Computed values

DFT-r2SCAN gives a Zn atom (bonded to 4 O at 1.92 to 2.07 Å) in glassy InGaZnO4 (defect-free, melt-quenched sample 3) (remark: such values missed their lab check; a learned potential made the glass) a C_Q(⁶⁷Zn) of -14.5 MHz and a η (EFG) of 0.38.